Simulation summary

- In2Ga6P7As (Cm), neutral P vacancy (site 5 of 5), 32-atom cell, from the pure elements: GGA-PBEsol formation energy 2.66 eV
- LaPd4B (P6/mmm, hexagonal), neutral vacant Pd site (VPd) (6-fold site), pure-element reservoirs, 36-atom supercell: GGA-PBEsol formation energy 1.63 eV
- VAu6Cu (Pmmm, orthorhombic), neutral vanadium on the Cu site, pure-element reservoirs, 32-atom supercell: HSE (remark: doubtful: it includes the strain energy of another functional's geometry) formation energy -0.30 eV
- Ru2Rh3CoAl6 (I4/mmm, tetragonal), neutral Ru on the Rh site (RuRh) (site 2 of 2), pure-element reservoirs, 24-atom supercell: vdW-DF-cx (remark: doubtful: it includes the strain energy of another functional's geometry) formation energy 0.85 eV
- CsYCdBr6 (P312, trigonal), neutral Br interstitial (Br_i), pure-element reservoirs, 27-atom supercell: HSE (remark: doubtful: it includes the strain energy of another functional's geometry) formation energy 0.79 eV
- YCrPt6 (P4/mmm, tetragonal), neutral vacant Pt site (VPt) (next to 4 Cr and 8 Pt), pure-element reservoirs, 32-atom supercell: GGA-PBEsol formation energy 2.01 eV
- ordered Mg0.125Zn0.875O (C2, monoclinic), neutral vacant O site (VO) (site 4 of 4), pure-element reservoirs, 32-atom supercell: HSE (remark: doubtful: it includes the strain energy of another functional's geometry) formation energy 4.42 eV
- Pt2BiSb (P-6m2, hexagonal), neutral Bi on the Sb site (BiSb), pure-element reservoirs, 32-atom supercell: MS-PBEl (remark: doubtful: it includes the strain energy of another functional's geometry) formation energy 0.29 eV
- TiPt4S10 (P-3m1, trigonal), neutral vacant S site (VS) (site 4 of 5), pure-element reservoirs, 45-atom supercell: r²SCAN+D3(BJ) formation energy 2.13 eV
- HfTiWGe6 (P2, monoclinic), neutral Ti on the W site (TiW), pure-element reservoirs, 36-atom supercell: SevenNet-l3i5 (machine-learned potential) formation energy -1.44 eV
- Sc4SeS2 (R-3m, rhombohedral), neutral vacant S site (VS), pure-element reservoirs, 28-atom supercell: PET-OMAD-S (machine-learned potential) formation energy 4.64 eV
- LaIr2Al3 (P6/mmm, hexagonal), neutral Al on the Ir site (AlIr), pure-element reservoirs, 36-atom supercell: PET-OMat-S (machine-learned potential) formation energy 1.11 eV